r²SCAN run on tetragonal ZnAuNb (I4mm) finished: ε_2 at 3 eV excluding the intraband (Drude) term = 14, ε_2 at 5 eV excluding the intraband (Drude) term = 13
r²SCAN run on orthorhombic ZrCu3Se4 (Amm2) finished: ε_2 at 0.5 eV excluding the intraband (Drude) term = 18, ε_2 at 0.75 eV excluding the intraband (Drude) term = 6.0, ε_2 at 1 eV excluding the intraband (Drude) term = 4.4, ε_2 at 1.25 eV excluding the intraband (Drude) term = 3.5, ε_2 at 1.5 eV excluding the intraband (Drude) term = 3.3, ε_2 at 2 eV excluding the intraband (Drude) term = 12
r²SCAN run on triclinic AuTl3O6 (P-1) finished: ε_2 at 3 eV excluding the intraband (Drude) term = 5.9, ε_2 at 5 eV excluding the intraband (Drude) term = 5.4
r2SCAN+rVV10 run on 1T-CrSe2 finished: ε_2 at 3 eV excluding the intraband (Drude) term = 10, ε_2 at 5 eV excluding the intraband (Drude) term = 7.9
r²SCAN run on orthorhombic Zn4Au5 (Immm) finished: ε_2 at 3 eV excluding the intraband (Drude) term = 7.6, ε_2 at 5 eV excluding the intraband (Drude) term = 4.5
r²SCAN run on tetragonal Ru2MoV (P4/mmm) finished: ε_2 at 3 eV excluding the intraband (Drude) term = 35, ε_2 at 5 eV excluding the intraband (Drude) term = 12
r²SCAN run on tetragonal Ni2Y3B2N3 (I4/mmm) finished: ε_2 at 3 eV excluding the intraband (Drude) term = 7.8, ε_2 at 5 eV excluding the intraband (Drude) term = 4.7
r²SCAN run on trigonal Al2AuNi3Hf2 (P3m1) finished: ε_2 at 0.5 eV excluding the intraband (Drude) term = 19, ε_2 at 0.75 eV excluding the intraband (Drude) term = 24, ε_2 at 1 eV excluding the intraband (Drude) term = 38, ε_2 at 1.25 eV excluding the intraband (Drude) term = 23, ε_2 at 1.5 eV excluding the intraband (Drude) term = 17, ε_2 at 2 eV excluding the intraband (Drude) term = 11
r²SCAN run on NiRuIr (Ama2) finished: ε_2 at 0.5 eV excluding the intraband (Drude) term = 140, ε_2 at 0.75 eV excluding the intraband (Drude) term = 94, ε_2 at 1 eV excluding the intraband (Drude) term = 88, ε_2 at 1.25 eV excluding the intraband (Drude) term = 71, ε_2 at 1.5 eV excluding the intraband (Drude) term = 60, ε_2 at 2 eV excluding the intraband (Drude) term = 41
r²SCAN run on tetragonal Ir4ZrMg3 (P4/mmm) finished: ε_2 at 3 eV excluding the intraband (Drude) term = 12, ε_2 at 5 eV excluding the intraband (Drude) term = 11
r²SCAN run on orthorhombic PdRh6Hf5 (Immm) finished: ε_2 at 0.5 eV excluding the intraband (Drude) term = 60, ε_2 at 0.75 eV excluding the intraband (Drude) term = 34, ε_2 at 1 eV excluding the intraband (Drude) term = 30, ε_2 at 1.25 eV excluding the intraband (Drude) term = 25, ε_2 at 1.5 eV excluding the intraband (Drude) term = 23, ε_2 at 2 eV excluding the intraband (Drude) term = 16
r2SCAN+rVV10 run on rhombohedral La2AsSe (R-3m) finished: ε_2 at 3 eV excluding the intraband (Drude) term = 5.0, ε_2 at 5 eV excluding the intraband (Drude) term = 7.8
r²SCAN run on orthorhombic AlRhCa (Pnma) finished: ε_2 at 0.5 eV excluding the intraband (Drude) term = 54, ε_2 at 0.75 eV excluding the intraband (Drude) term = 48, ε_2 at 1 eV excluding the intraband (Drude) term = 35, ε_2 at 1.25 eV excluding the intraband (Drude) term = 29, ε_2 at 1.5 eV excluding the intraband (Drude) term = 20, ε_2 at 2 eV excluding the intraband (Drude) term = 22
r2SCAN+rVV10 run on cubic AgEuFr2Br6 (Fm-3m) finished: ε_2 at 3 eV excluding the intraband (Drude) term = 0.08, ε_2 at 5 eV excluding the intraband (Drude) term = 1.4
r²SCAN run on cubic Al2RhTa3C (Fd-3m) finished: ε_2 at 0.5 eV excluding the intraband (Drude) term = 89, ε_2 at 0.75 eV excluding the intraband (Drude) term = 51, ε_2 at 1 eV excluding the intraband (Drude) term = 31, ε_2 at 1.25 eV excluding the intraband (Drude) term = 27, ε_2 at 1.5 eV excluding the intraband (Drude) term = 29, ε_2 at 2 eV excluding the intraband (Drude) term = 23
r²SCAN run on orthorhombic Pd5RhZr2 (Pbam) finished: ε_2 at 0.5 eV excluding the intraband (Drude) term = 8.4, ε_2 at 0.75 eV excluding the intraband (Drude) term = 6.5, ε_2 at 1 eV excluding the intraband (Drude) term = 4.2, ε_2 at 1.25 eV excluding the intraband (Drude) term = 5.5, ε_2 at 1.5 eV excluding the intraband (Drude) term = 15, ε_2 at 2 eV excluding the intraband (Drude) term = 41
r2SCAN+rVV10 run on LaBiSe (I4/mmm) finished: ε_2 at 0.5 eV excluding the intraband (Drude) term = 2.2, ε_2 at 0.75 eV excluding the intraband (Drude) term = 7.1, ε_2 at 1 eV excluding the intraband (Drude) term = 6.0, ε_2 at 1.25 eV excluding the intraband (Drude) term = 3.8, ε_2 at 1.5 eV excluding the intraband (Drude) term = 3.2, ε_2 at 2 eV excluding the intraband (Drude) term = 5.3
r²SCAN run on cubic Li15Ge4 (I-43d) finished: ε_2 at 3 eV excluding the intraband (Drude) term = 11, ε_2 at 5 eV excluding the intraband (Drude) term = 6.0
r²SCAN run on tetragonal ZrAsSe (P4/nmm) finished: ε_2 at 3 eV excluding the intraband (Drude) term = 16, ε_2 at 5 eV excluding the intraband (Drude) term = 14
r²SCAN run on monoclinic NbTi2ScN4 (P2/m) finished: ε_2 at 3 eV excluding the intraband (Drude) term = 2.2, ε_2 at 5 eV excluding the intraband (Drude) term = 6.2
r²SCAN run on monoclinic InZnRhLa2 (P2_1/m) finished: ε_2 at 3 eV excluding the intraband (Drude) term = 12, ε_2 at 5 eV excluding the intraband (Drude) term = 7.7
r²SCAN run on tetragonal W5Nb2Ta (I4/mmm) finished: ε_2 at 3 eV excluding the intraband (Drude) term = 20, ε_2 at 5 eV excluding the intraband (Drude) term = 24
r²SCAN run on orthorhombic AgPd3 (Pmm2) finished: ε_2 at 3 eV excluding the intraband (Drude) term = 10, ε_2 at 5 eV excluding the intraband (Drude) term = 5.1
r²SCAN run on tetragonal Al3Pt12Sb (P4/mmm) finished: ε_2 at 0.5 eV excluding the intraband (Drude) term = 29, ε_2 at 0.75 eV excluding the intraband (Drude) term = 18, ε_2 at 1 eV excluding the intraband (Drude) term = 23, ε_2 at 1.25 eV excluding the intraband (Drude) term = 35, ε_2 at 1.5 eV excluding the intraband (Drude) term = 36, ε_2 at 2 eV excluding the intraband (Drude) term = 41
r²SCAN run on tetragonal InZn2Rh (I4/mmm) finished: ε_2 at 0.5 eV excluding the intraband (Drude) term = 13, ε_2 at 0.75 eV excluding the intraband (Drude) term = 26, ε_2 at 1 eV excluding the intraband (Drude) term = 20, ε_2 at 1.25 eV excluding the intraband (Drude) term = 19, ε_2 at 1.5 eV excluding the intraband (Drude) term = 18, ε_2 at 2 eV excluding the intraband (Drude) term = 16
r²SCAN run on tetragonal Ga8Ni4Sr (I4/mmm) finished: ε_2 at 0.5 eV excluding the intraband (Drude) term = 65, ε_2 at 0.75 eV excluding the intraband (Drude) term = 55, ε_2 at 1 eV excluding the intraband (Drude) term = 46, ε_2 at 1.25 eV excluding the intraband (Drude) term = 28, ε_2 at 1.5 eV excluding the intraband (Drude) term = 24, ε_2 at 2 eV excluding the intraband (Drude) term = 17
r²SCAN run on tetragonal InPd3Sr2As4 (P-4m2) finished: ε_2 at 3 eV excluding the intraband (Drude) term = 8.9, ε_2 at 5 eV excluding the intraband (Drude) term = 7.8
r²SCAN run on hexagonal NbCaGe3 (P6_3/mmc) finished: ε_2 at 3 eV excluding the intraband (Drude) term = 16, ε_2 at 5 eV excluding the intraband (Drude) term = 9.0
r²SCAN run on Ca2Pt2Au (Immm) finished: ε_2 at 3 eV excluding the intraband (Drude) term = 9.2, ε_2 at 5 eV excluding the intraband (Drude) term = 6.6
r²SCAN run on ZrNbW14 (Cmmm) finished: ε_2 at 0.5 eV excluding the intraband (Drude) term = 36, ε_2 at 0.75 eV excluding the intraband (Drude) term = 34, ε_2 at 1 eV excluding the intraband (Drude) term = 35, ε_2 at 1.25 eV excluding the intraband (Drude) term = 34, ε_2 at 1.5 eV excluding the intraband (Drude) term = 33, ε_2 at 2 eV excluding the intraband (Drude) term = 24
r²SCAN run on hexagonal GaNiNb (P6_3/mmc) finished: ε_2 at 0.5 eV excluding the intraband (Drude) term = 35, ε_2 at 0.75 eV excluding the intraband (Drude) term = 33, ε_2 at 1 eV excluding the intraband (Drude) term = 32, ε_2 at 1.25 eV excluding the intraband (Drude) term = 24, ε_2 at 1.5 eV excluding the intraband (Drude) term = 22, ε_2 at 2 eV excluding the intraband (Drude) term = 23
r²SCAN run on orthorhombic Zn2MoTi3 (Cmmm) finished: ε_2 at 3 eV excluding the intraband (Drude) term = 19, ε_2 at 5 eV excluding the intraband (Drude) term = 7.8